| Crystal | Space group | Case | Functional | Remark | Result |
|---|---|---|---|---|---|
| amorphous indium gallium zinc oxide (In:Ga:Zn = 1:1:2 in atomic ratio) with interstitial oxygen | - | site hosting a peroxo group at defect charge 0, one O having Ga neighbors at 1.97 and 2.05 Å, its partner Ga at 1.92 Å and Zn at 1.95 Å | HISS | a learned potential made the glass; not checked against measurements, and a related check on crystals missed; one site in one model; includes a lasting rearrangement of the glass | transition level ε(0/2−) measured down from the CBM 1.21 eV |
| oxygen vacancy in amorphous In–Ga–Zn–O (In:Ga:Zn = 3:2:1) | - | sample mean | HISS | a learned potential made the glass; not checked against measurements | E_c − E(+2/0), lowest-energy site for each charge state 0.03 eV |
| oxygen interstitial (O_i) in amorphous In-Zn oxide with In:Zn = 5:1 | - | site where the 0 charge state forms a peroxide anion, each O coordinated to two In, at 2.12 and 2.19 Å for one O and 2.18 and 2.42 Å for the other | HSE06 | a learned potential made the glass; not checked against measurements, and a related check on crystals missed; a single hole may be bound too weakly; one site in one model | transition level ε(−/2−) measured down from the CBM 0.91 eV; transition level ε(−/2−) measured from the VBM 1.07 eV |
| hydrogen interstitial (H_i) in amorphous In-Sn oxide with In:Sn = 1:1 | - | mean value over the sites | HISS | a learned potential made the glass; not checked against measurements; some of its traps are shallow in r2SCAN, and may ionise in a larger cell | transition level ε(+/−) measured down from the CBM -0.63 eV; (+1/-1) charge transition level below the conduction band minimum, after any downhill hop in each charge state -0.65 eV |
| interstitial H in amorphous In-Sn-Zn oxide (In:Sn:Zn = 4:1:1) | - | mean over samples | HSE06 (relaxed in HSE06) | a learned potential made the glass; not checked against measurements; the RPA puts such levels lower in energy | position of the (+1/-1) defect level below the bottom of the conduction band (energetically most favourable site for each charge, hydride centres only at -1) -1.32 eV |
| freestanding monolayer h-BN with Zr substituted at the B site | - | - | r²SCAN+rVV10 + spin-orbit coupling | the conduction band edge is a weakly bound state; such values missed their lab check | transition level ε(+/0) measured down from the CBM 3.66 eV |
| ScAl7N8 | Cm | La on Al's site, an ordered alloy, on the 2a site with 4 N neighbours at a mean 1.91 Å | HSE06 | less sure for a partly filled d or f shell; a charge may not be stable; the host's gap may be too narrow | transition level ε(0/−) measured down from the CBM 0.08 eV |
| oxygen interstitial (O_i) in amorphous In-Zn oxide with In:Zn = 1:3 | - | where at net charge 0 the defect is a peroxide dumbbell, its two O ends bound to Zn at 1.98/2.04/2.42 Å and 1.98/2.04 Å respectively | HISS | a learned potential made the glass; not checked against measurements, and a related check on crystals missed; one site in one model; includes a lasting rearrangement of the glass | transition level ε(0/2−) measured down from the CBM 0.87 eV |
| interstitial O in amorphous In-Ga-Zn oxide (In:Ga:Zn = 3:1:1) | - | at a site where it rests at charge 0 as a peroxide ion, with O bonded to In at 2.23 Å, In at 2.26 Å, and O bonded to In at 2.08 Å, Ga at 2.14 Å | DD-PBE0 | a learned potential made the glass; not checked against measurements, and a related check on crystals missed; a single hole may be bound too weakly; one site in one model; includes a lasting rearrangement of the glass | transition level ε(0/−) measured down from the CBM 0.18 eV; transition level ε(−/2−) measured down from the CBM 1.38 eV; transition level ε(−/2−) measured from the VBM 1.80 eV |
| interstitial H in amorphous In-Ti oxide (In:Ti = 5:1) | - | mean over sites | DD-PBE0 | a learned potential made the glass; not checked against measurements; single trapped electrons weren't searched, and may be lower in hybrids; some of its traps are shallow in r2SCAN, and may ionise in a larger cell | transition level ε(+/−) measured down from the CBM -0.30 eV; (+1/-1) charge transition level below the conduction band minimum, after any downhill hop in each charge state -0.31 eV |
| interstitial O in amorphous In-Ga-Zn oxide (In:Ga:Zn = 10:1:1) | - | at a site where it rests at charge 0 as a peroxide ion, with O bonded to In at 2.17 Å, In at 2.21 Å, and O bonded to In at 2.16 Å, In at 2.24 Å | r2SCAN | a learned potential made the glass; not checked against measurements, and a related check on crystals missed; the RPA puts such levels lower in energy; one site in one model; includes a lasting rearrangement of the glass | transition level ε(0/2−) measured down from the CBM 0.13 eV |
| V_O+H complex in a-InWO with In:W = 14:1 | - | mean value over the sites | DD-PBE0 | a learned potential made the glass; not checked against measurements; single trapped electrons weren't searched, and may be lower in hybrids; some of its traps are shallow in r2SCAN, and may ionise in a larger cell; leaves out sites that trap nothing; at some sites another trap is over 1 eV lower | transition level ε(+/−) measured down from the CBM -0.90 eV; (+1/-1) charge transition level below the conduction band minimum, after any downhill hop in each charge state -0.98 eV |
| substitutional N at the O site in a-InGaZnO with In:Ga:Zn = 2:3:1 | - | at an O position whose bonds measured 1.81 and 1.87 Å to Ga and 2.25 Å to In before the defect was introduced | HSE06 | a learned potential made the glass; not checked against measurements, and a related check on crystals missed; the RPA puts such levels lower in energy; one site in one model | transition level ε(+/−) measured down from the CBM 1.01 eV |
| oxygen interstitial (O_i) in amorphous In-Zn oxide with In:Zn = 1:2 | - | at a site where it rests at charge 0 as a peroxide ion, with O bonded to Zn at 1.97 Å, Zn at 2.08 Å, and O bonded to In at 2.13 Å, In at 2.23 Å, Zn at 2.42 Å | HISS | a learned potential made the glass; not checked against measurements, and a related check on crystals missed; a single hole may be bound too weakly; one site in one model; includes a lasting rearrangement of the glass | transition level ε(−/2−) measured down from the CBM 1.49 eV; transition level ε(−/2−) measured from the VBM 1.45 eV |
| F on O's site in amorphous In-Ga-Zn oxide (In:Ga:Zn = 2:1:2) | - | at an O site originally bonded to Zn at 2.00 Å, Zn at 2.10 Å, In at 2.15 Å, In at 2.18 Å | HSE06 (relaxed in HSE06) | a learned potential made the glass; not checked against measurements; one site in one model; includes a lasting rearrangement of the glass | transition level ε(+/−) measured down from the CBM -1.42 eV |
| amorphous indium tin zinc oxide (In:Sn:Zn = 3:1:2 in atomic ratio) with interstitial hydrogen | - | number of atoms: 145, sample index: 6 | DD-PBE0 | a learned potential made the glass; not checked against measurements | position of the (+1/-1) defect level below the bottom of the conduction band (energetically most favourable site for each charge, hydride centres only at -1) -0.85 eV; E_c − E(+1/-1), lowest-energy site for each charge state -0.59 eV |
| oxygen interstitial (O_i) in amorphous Ga-Zn oxide with Ga:Zn = 1:2 | - | site hosting a peroxide anion at net defect charge 0, cation–O distances 1.86 Å (Ga) and 2.09 Å (Zn) for one atom, 1.91 and 2.12 Å (both Zn) for the other | HSE06 (relaxed in HSE06) | a learned potential made the glass; not checked against measurements, and a related check on crystals missed; one site in one model; includes a lasting rearrangement of the glass; a lower form of another sort isn't counted | transition level ε(0/−) measured down from the CBM 1.07 eV; transition level ε(−/2−) measured down from the CBM 1.71 eV; transition level ε(0/−) measured from the VBM 1.73 eV; transition level ε(−/2−) measured from the VBM 1.09 eV |
| an O vacancy in amorphous Al-Sn-Zn oxide (Al:Sn:Zn = 1:2:4) | - | mean over sites | HSE06 (relaxed in HSE06) | a learned potential made the glass; not checked against measurements; the RPA puts such levels lower in energy | transition level ε(2+/0) measured down from the CBM 0.33 eV; (+2/0) charge transition level below the conduction band minimum, after any downhill hop in each charge state 0.20 eV; ε(+2/0) referenced downward from E_CBM, both charge states constrained to one site 0.40 eV |
| oxygen interstitial (O_i) in amorphous In-Ga oxide with In:Ga = 2:1 | - | at a site where it rests at charge 0 as a peroxide ion, with O bonded to Ga at 2.14 Å, In at 2.24 Å, In at 2.44 Å, and O bonded to Ga at 2.05 Å, In at 2.23 Å, In at 2.40 Å, In at 2.63 Å | HISS | a learned potential made the glass; not checked against measurements, and a related check on crystals missed; a single hole may be bound too weakly; one site in one model; a lower form of another sort isn't counted | transition level ε(0/−) measured down from the CBM 1.61 eV; transition level ε(0/−) measured from the VBM 1.86 eV |
| B-Nb2O5 | C2/c, monoclinic | Ru replacing Nb | HSE06 | less sure for a partly filled d or f shell; the host's gap is unsure | transition level ε(2−/3−) measured down from the CBM 0.47 eV |
| hydrogen interstitial (H_i) in amorphous In-W oxide with In:W = 5:1 | - | sample mean | r2SCAN | a learned potential made the glass; not checked against measurements; the RPA puts such levels lower in energy; single trapped electrons weren't searched, and may be lower in hybrids | position of the (+1/-1) defect level below the bottom of the conduction band (energetically most favourable site for each charge, hydride centres only at -1) -0.81 eV; E_c − E(+1/-1), lowest-energy site for each charge state -0.40 eV |
| molecular O2 trapped interstitially in an amorphous In/Ga/Zn oxide, In:Ga:Zn = 1:4:1 | - | adjacent to a void, where the charge 0 state is a triplet O2 molecule with one O bound to In (2.50 Å) and one bound to no metal | HSE06 (relaxed in HSE06) | a learned potential made the glass; not checked against measurements, and a related check on crystals missed; one site in one model | transition level ε(0/2−) measured down from the CBM 0.95 eV; transition level ε(0/−) measured down from the CBM 1.03 eV; transition level ε(−/2−) measured down from the CBM 0.86 eV |
| an O vacancy in amorphous In-La oxide (In:La = 5:1) | - | mean over 6 sites with 3 In + 1 La around the O site | HSE06 | a learned potential made the glass; not checked against measurements; the RPA puts such levels lower in energy; some of its traps are shallow in r2SCAN, and may ionise in a larger cell; at some sites another trap is over 1 eV lower | transition level ε(2+/0) measured down from the CBM -0.40 eV |
| 2H-MoS2 | P63/mmc, hexagonal | Ti replacing Mo | HSE06 | less sure for a partly filled d or f shell; this method missed its lab check | transition level ε(−/2−) measured down from the CBM 0.53 eV |
| gamma-InSe | R3m, rhombohedral | interstitial Cl | HSE06 | a lower state may be missing; a charge may not be stable; this method missed its lab check | transition level ε(+/−) measured down from the CBM 0.05 eV |
| hexagonal La2O3 | - | Ti replacing La | DD-RSH-CAM | less sure for a partly filled d or f shell; r2SCAN misplaces the host's 4f levels; a charge may not be stable; an unsure finite-size correction; the host's gap may be too wide; this method missed its lab check | transition level ε(4−/5−) measured down from the CBM 0.21 eV |
| oxygen vacancy in amorphous In–Ga–Zn–O (In:Ga:Zn = 1:3:6) | - | mean value over the sites | DD-PBE0 | a learned potential made the glass; not checked against measurements; some of its traps are shallow in r2SCAN, and may ionise in a larger cell | transition level ε(2+/0) measured down from the CBM 0.49 eV |
| self-trapped holes (a peroxide at charge +2) in amorphous InGaZnO4 (cooled at 3 K/ps) | - | on atoms within a few Å of an O site at the top of the valence band, originally bonded to Ga at 1.86 Å, Zn at 2.01 Å, Ga at 2.08 Å, Zn at 2.16 Å | HSE06 (relaxed in HSE06) | a learned potential made the glass; not checked against measurements, and a related check on crystals missed; one site in one model | transition level ε(2+/0) measured down from the CBM 1.55 eV; transition level ε(2+/0) measured from the VBM 1.06 eV |
| amorphous indium gallium tin oxide (In:Ga:Sn = 4:1:1 in atomic ratio) with interstitial hydrogen | - | number of atoms: 155, sample index: 5 | r2SCAN | a learned potential made the glass; not checked against measurements; the RPA puts such levels lower in energy; the trap may ionise in a larger cell | E_c − E(+1/-1), lowest-energy site for each charge state -1.27 eV |
| interstitial O in amorphous In-Ga oxide (In:Ga = 1:5) | - | at a site where it rests at charge 0 as a peroxide ion, with O bonded to Ga at 2.00 Å, Ga at 2.09 Å, and O bonded to Ga at 1.87 Å, Ga at 1.99 Å | HSE06 | a learned potential made the glass; not checked against measurements, and a related check on crystals missed; the RPA puts such levels lower in energy; one site in one model; includes a lasting rearrangement of the glass | transition level ε(0/2−) measured down from the CBM 1.36 eV |
| interstitial H in amorphous In-Ge oxide (In:Ge = 5:1) | - | mean over samples | HISS | a learned potential made the glass; not checked against measurements; some of its traps are shallow in r2SCAN, and may ionise in a larger cell | E_c − E(+1/-1), lowest-energy site for each charge state -0.52 eV |
| interstitial H in amorphous In-W-Zn oxide (In:W:Zn = 3:1:2) | - | 155-atom sample no. 6 | r2SCAN | a learned potential made the glass; not checked against measurements; the RPA puts such levels lower in energy | position of the (+1/-1) defect level below the bottom of the conduction band (energetically most favourable site for each charge, hydride centres only at -1) -0.29 eV; E_c − E(+1/-1), lowest-energy site for each charge state 0.10 eV |